monoclinic Cd4SSe3 (C2/m, monoclinic), neutral H interstitial, supercell size: 32 atoms, reference: pure elements by DFT (PBEsol) (remark: doubtful: it relaxed to a cell whose proportions differ from the given one's by over 8%) → formation energy 0.4 eV
hexagonal TiWCo4 (P-6m2, hexagonal), neutral Co-site vacancy (site 2 of 3), supercell size: 36 atoms, reference: pure elements by r2SCAN meta-GGA (remark: doubtful: it includes the strain energy of another functional's geometry) → formation energy 1.3 eV
ZnMoF6 (R-3), (11-20) surface, 13.0 Å film by HSE12s → computed band gap 1.9 eV
tetragonal Al2S2Se (I41md, tetragonal) by r2SCAN meta-GGA → elastic constant C33 56.23 GPa, elastic constant C44 24.45 GPa, Poisson's ratio (Hill average) 0.219, longitudinal speed of sound in a polycrystal 4.868 km/s, transverse speed of sound in a polycrystal 2.921 km/s, elastic Debye temperature 331.4 K
scheelite-type LiBiF4(001), 11.2 Å slab by DFT (PBEsol) → electron affinity 3.3 eV
trigonal HfTaCN (P3m1, trigonal) by HSE06 hybrid DFT (remark: doubtful: it includes the strain energy of another functional's geometry) → formation energy -1.2 eV/atom
Mo2Sb3 (C2/m), (100) surface, 11.8 Å film by HSE06 hybrid DFT (remark: doubtful: it includes the strain energy of another functional's geometry) → surface energy 0.7 J/m2
cubic LiLuNiGe(110) (F-43m, cubic), 6.5 Å slab by r2SCAN meta-GGA → surface energy 1.0 J/m2
trigonal TiTa3W2N6 (P3m1, trigonal) by SCAN → density of states within about 0.4 eV of the Fermi level 0.316 states/eV per atom, spin polarisation near the Fermi level -18.05 %, largest spin moment on one atom 0.292 μB
hexagonal Pd2Ag7 (P-62m, hexagonal), neutral Pd antisite on the Ag site (13-fold site), 27-atom simulation cell by r2SCAN meta-GGA → mean outward shift of the defect site's first shell of neighbours -0.014 Å, largest shift of a host atom 0.022 Å
tetragonal Ca2Pd3AuAs4 (P-4m2, tetragonal), neutral As-site vacancy (site 3 of 3), supercell size: 40 atoms, reference: pure elements by r2SCAN+SOC (remark: doubtful: it includes the strain energy of another functional's geometry) → formation energy 2.0 eV
stannite Cu2HgGeS4, Mo-on-Hg substitution, 1/4 substitution by DFT-LDA (remark: doubtful: the moment doesn't fit the electron count, so bands are partly filled on this k-mesh) → net spin moment of the cell 0.505 μB, largest spin moment on one atom 0.300 μB